Computed values

## EuS2 (P2_1/c)
DFT (PBEsol) results
electronic DOS in a window of about ±0.4 eV centered on the Fermi energy: 2.010 states/eV per atom
spin polarization near the Fermi level: 91.66 %
highest spin moment of any atom: 6.350 Bohr magnetons

## Cu2SnTe3 (Cm), ordered, space group Cm
DFT (PBEsol) results
electronic DOS in a window of about ±0.4 eV centered on the Fermi energy: 0.371 states/eV per atom
energy relative to the Imm2 ordering: 33.68 meV per atom

## Cr2B (Fddd), +3.6% (001) biaxial strain, out-of-plane dimension fixed
HSEsol results
electronic DOS in a window of about ±0.4 eV centered on the Fermi energy: 0.510 states/eV per atom

## Sn5S2Se4Te4 (P3m1)
HSE06+D3(BJ) results
electronic DOS in a window of about ±0.4 eV centered on the Fermi energy: 0.146 states/eV per atom

## TaNi3AlGa (Pmmm)
r2SCAN meta-GGA results
electronic DOS in a window of about ±0.4 eV centered on the Fermi energy: 0.652 states/eV per atom

## 4Hc-TaSe2 (P63mc)
r2SCAN+D3(BJ) results
electronic DOS in a window of about ±0.4 eV centered on the Fermi energy: 0.635 states/eV per atom

## Y2Ag2MgGa2 (P-1), P-1 order
r2SCAN meta-GGA results
electronic DOS in a window of about ±0.4 eV centered on the Fermi energy: 0.508 states/eV per atom
energy relative to the C2/m ordering: 35.13 meV per atom

## HfTi2Zn2Al2 (Cm), Cm configuration, 70% heteroatomic pairs
HSE06 hybrid DFT results
electronic DOS in a window of about ±0.4 eV centered on the Fermi energy: 0.541 states/eV per atom

## NaSr3Ta2O9 (P-3m1)
DFT (PBEsol) results
electronic DOS in a window of about ±0.4 eV centered on the Fermi energy: 0.573 states/eV per atom

## Ta2Sn3Te10 (P-3m1)
LAK results
electronic DOS in a window of about ±0.4 eV centered on the Fermi energy: 0.439 states/eV per atom

## MnAg3 (P4/mmm)
r2SCAN meta-GGA results
electronic DOS in a window of about ±0.4 eV centered on the Fermi energy: 0.402 states/eV per atom
highest spin moment of any atom: 4.272 Bohr magnetons

## ordered InAs0.375Sb0.625 (C222), [100] axis strained uniaxially by -0.8%
r2SCAN meta-GGA results
electronic DOS in a window of about ±0.4 eV centered on the Fermi energy: 0.398 states/eV per atom
stress along the uniaxial loading direction (positive for tension): -0.567 GPa